DFT results

optB88-vdW run on tetragonal Hf3Te2 (I4/mmm, No. 139), rhodium-for-hafnium substitution (10-fold site), 1-in-15 replacement finished: density of states within about 0.4 eV of the Fermi level = 0.619 states/eV per atom
rev-vdW-DF2 run on Hf3TaNb2C6 (C2/m), (010) surface, 14.4 Å film finished: density of states within about 0.2 eV of the Fermi level = 0.315 states/eV per atom